amorphous InZnO_x (In/Zn = 1/1), In atom (neighbours O at 2.08, 2.09, 2.11, 2.13 and 2.16 Å; nearest metal Zn at 3.12 Å; 2.65 Å from the defect) at interstitial H (charge +1; as a hydroxyl; nearest metals Zn at 2.4 Å, In at 2.5 Å, Zn at 2.6 Å, In at 2.7 Å and Zn at 2.7 Å) by LAK ΔSCF on r²SCAN geometries (remark: not checked against measurements; a learned potential made the glass; includes a lasting rearrangement of the glass; without the cell's charged background, about 0.2 eV higher per unit of positive charge) -> In 3d BE shift vs. mean In BE of the defect-free film 0.16 eV